Task: estimate the revTPSS result for CaPbTe$_2$ [P4/mmm].
Answer: volume 33.6 Å³/atom

Task: estimate the SevenNet-l3i5 (machine-learned potential) result for Li$_2$TiO$_3$ [C2/c].
Answer: volume 8.9 Å³/atom

Task: estimate the r²SCAN result for Nb$_2$VCr [C2].
Answer: volume 15.2 Å³/atom

Q: What does r²SCAN give for Mg$_3$RhAg$_2$ [P$\bar{3}$m1]?
A: The volume is 16.7 Å³/atom.